Computed values

Task: estimate the r2SCAN+rVV10 with HSE06 band edges result for the hydrogen interstitial (H_i) in Sr2SnS4 (Ama2) (in the growth that favours it most).
Answer: midgap formation energy 1.27 eV

Task: estimate the r2SCAN with HSE06 band edges result for interstitial H in Cu2TiSe3 (C2/m) (in the growth that favours it most).
Answer: midgap formation energy 1.58 eV

Q: What does r2SCAN with HSE06 band edges give for substitutional lanthanum on the strontium site (LaSr) in Sr(OH)2 (strontium hydroxide) (Pnma) (in the growth that favours it most) (remark: further charges may be stable)?
A: The midgap formation energy is 0.02 eV.

Q: What does r2SCAN+rVV10 with HSE06 band edges give for a vacancy on the indium sublattice (VIn) in CdIn4As4S (R3m) (site 3a at 0 0 0.4, in the growth that favours it most) (remark: further charges may be stable)?
A: The midgap formation energy is 2.45 eV.

Q: What does r2SCAN with HSE06 band edges give for the copper interstitial (Cu_i) in cubic barium fluoride (Fm-3m) (in the growth that favours it most)?
A: The midgap formation energy is 2.45 eV.

Q: What does r2SCAN+rVV10 with HSE06 band edges give for I vacancy in Sr4BiI5 (C2/m) (site 4i at 0.33 0 0.65, in the growth that favours it most)?
A: The midgap formation energy is 0.66 eV.

Task: estimate the r2SCAN with HSE06 band edges result for Cu on Zn's site in ZnO (F-43m) (in the growth that favours it most).
Answer: midgap formation energy 0.85 eV

Q: What does r2SCAN+rVV10 with HSE06 band edges give for a vacancy on the gold sublattice (VAu) in AuCl (gold(I) chloride) (I41/amd) (in equilibrium with the phases into which the crystal would decompose) (remark: further charges may be stable)?
A: The midgap formation energy is -0.20 eV.

Task: estimate the r2SCAN+rVV10 with HSE06 band edges result for a sulfur-on-mercury antisite (SHg) in MgHg2S3 (Imm2) (in the growth that favours it most) (remark: further charges may be stable).
Answer: midgap formation energy 1.89 eV

Q: What does r2SCAN+rVV10 with HSE06 band edges give for interstitial Ba in BaB2Se4 (Cc) (in the growth that favours it most) (remark: further charges may be stable)?
A: The midgap formation energy is 4.28 eV.

Task: estimate the r2SCAN with HSE06 band edges result for a vacancy on the oxygen sublattice (VO) in MoO3 (molybdenum trioxide) (Pna21) (site 4a at 0.2 0.29 0.46, in the growth that favours it most) (remark: further charges may be stable).
Answer: midgap formation energy -0.84 eV

Task: estimate the r2SCAN+rVV10 with HSE06 band edges result for a vacancy on the germanium sublattice (VGe) in Ga4GeSb2Te (I-42m) (in the growth that favours it most) (remark: further charges may be stable).
Answer: midgap formation energy 1.48 eV